Calculations on Lu₂SnTe (I4̄2d) with DFT (r2SCAN) yield a direction-averaged hole mass m_h (harmonic mean) of 0.541 m_e.
Calculations on MoS₂Se₂W (Pmc2₁) with vdW-DF3-opt2 yield a direction-averaged hole mass m_h (harmonic mean) of 0.859 m_e.
Calculations on AlBaBiO₆Pb (F4̄3m) with DFT (r2SCAN) (remark: doubtful) yield a direction-averaged hole mass m_h (harmonic mean) of 1.192 m_e.
With TM, we obtain for Al₃As₂GaSb₂ (Cm) a direction-averaged hole mass m_h (harmonic mean) of 0.193 m_e.
With vdW-DF-C09, we obtain for MoW3O12 (Cm) (remark: doubtful) a direction-averaged hole mass m_h (harmonic mean) of 1.690 m_e.
Calculations on BiO₈TaY₂ (I4̄m2) with DFT (r2SCAN) (remark: doubtful) yield a direction-averaged hole mass m_h (harmonic mean) of 2.103 m_e.
Calculations on K₃Li₂Na₂RbTe₄ (Fmm2) with DFT (PBEsol) (remark: doubtful) yield a direction-averaged hole mass m_h (harmonic mean) of 0.663 m_e.
With DFT (LDA), we obtain for Al₂Na₄Sc₂Se₅Te₃ (Cm) a direction-averaged hole mass m_h (harmonic mean) of 0.309 m_e.
Calculations on Cu₄Lu₂O₄S₃Sc₂Se (I4mm) with DFT (r2SCAN) yield a direction-averaged hole mass m_h (harmonic mean) of 0.792 m_e.
With mBJ, we obtain for AsCa₄Cs₄PSb₂ (I4mm) (remark: doubtful) a direction-averaged hole mass m_h (harmonic mean) of 2.060 m_e.
Calculations on BaS₄Ti (C2/c) with DFT (PBEsol) (remark: doubtful) yield a direction-averaged hole mass m_h (harmonic mean) of 1.059 m_e.
With DFT (r2SCAN), we obtain for MgS₄SeZn₄ (Imm2) a direction-averaged hole mass m_h (harmonic mean) of 0.511 m_e.
Calculations on Bi₂O₆SrZr (R3) with DFT (PBEsol) (remark: doubtful: two programs disagree under PBEsol) yield a direction-averaged hole mass m_h (harmonic mean) of 2.488 m_e, a Hill shear modulus of 22.24 GPa, a Hill-averaged Young's modulus of 61.77 GPa, a Voigt-Reuss-Hill Poisson ratio ν_VRH of 0.389, a polycrystalline P-wave velocity of 4.064 km/s and a polycrystalline transverse sound velocity of 1.733 km/s.
With hybrid DFT (HSE06), we obtain for H₂SeSr₂ (C2/m) (remark: doubtful) a direction-averaged hole mass m_h (harmonic mean) of 0.871 m_e.
Calculations on BaBiSbB2O7 (R3) with PBEsol+D3(BJ) yield a direction-averaged hole mass m_h (harmonic mean) of 1.367 m_e.
Calculations on I₂Pb₃S₂ (C2/m) with HLE17 yield a direction-averaged hole mass m_h (harmonic mean) of 0.536 m_e.
Calculations on As₃Ca₄Cd₂PZn₂ (Pm) with DFT (r2SCAN) yield a direction-averaged hole mass m_h (harmonic mean) of 0.654 m_e and an alloy formation enthalpy from the P2/m parent compounds Ca₂ZnCdP₂ and Ca₂ZnCdAs₂ of 3.913 meV/atom.
With DFT (r2SCAN), we obtain for CaTlBr3 (P21/m) a direction-averaged hole mass m_h (harmonic mean) of 0.985 m_e.
Calculations on Ba₃Lu₄O₉ (R3) with DFT (PBEsol) yield a direction-averaged hole mass m_h (harmonic mean) of 1.082 m_e.
Calculations on HgMgSe₂ (C2/c) with DFT (PBEsol) yield a direction-averaged hole mass m_h (harmonic mean) of 0.528 m_e.
Calculations on SrYLuF8 (C2) with DFT (r2SCAN) (remark: doubtful) yield a direction-averaged hole mass m_h (harmonic mean) of 4.976 m_e.
Calculations on an atomically thin sheet of GaInS₂ (P6₃mc) (2 layers) with PBEsol+D3(BJ) (remark: doubtful) yield a direction-averaged hole mass m_h (harmonic mean) of 3.593 m_e.
Calculations on BaPdO3 (P63mc) with r2SCAN+rVV10 (remark: doubtful) yield a direction-averaged hole mass m_h (harmonic mean) of 3.132 m_e.
With vdW-DF-C09, we obtain for O₇P₂Sr₂ (C2/m) a direction-averaged hole mass m_h (harmonic mean) of 2.683 m_e.
Calculations on AgCaSe₄SrY (P2/m) with MS-PBEl yield a direction-averaged hole mass m_h (harmonic mean) of 0.602 m_e.
With LAK, we obtain for Al₂GaN₄Sc (Pm) a direction-averaged hole mass m_h (harmonic mean) of 2.804 m_e.
With PBEsol+D3, we obtain for AsGaIn₄P₄ (I4̄m2) a direction-averaged hole mass m_h (harmonic mean) of 0.110 m_e.
Calculations on Sr5CaSe6 (P-62m) with DFT (r2SCAN) yield a direction-averaged hole mass m_h (harmonic mean) of 0.404 m_e and an alloy formation enthalpy from the P63/mmc parent compounds CaSe and SrSe of 6.662 meV/atom.
With r2SCAN+D3(BJ), we obtain for an atomically thin sheet of CdCl₂ (R3̄m) (5 layers) (remark: doubtful) a direction-averaged hole mass m_h (harmonic mean) of 4.646 m_e.
Calculations on LuNaPo₂ (R3̄m) with DFT (PBEsol) yield a direction-averaged hole mass m_h (harmonic mean) of 0.171 m_e, a Hill shear modulus of 18.21 GPa, a Hill-averaged Young's modulus of 45.32 GPa, an elastic stiffness constant C11 of 62.26 GPa and an elastic stiffness constant C12 of 16.88 GPa.
Calculations on GeO₄Sr₂ (Fddd) with DFT (r2SCAN) (remark: doubtful) yield a direction-averaged hole mass m_h (harmonic mean) of 1.872 m_e.
With DFT (PBEsol), we obtain for AgAuCsRbSSe (P1) (remark: doubtful: it relaxed to a cell whose proportions differ from the given one's by over 8%) a direction-averaged hole mass m_h (harmonic mean) of 0.457 m_e and an alloy formation enthalpy from the Amm2 parent compounds CsRbAg₂SSe and CsRbAu₂SSe of -8.662 meV/atom.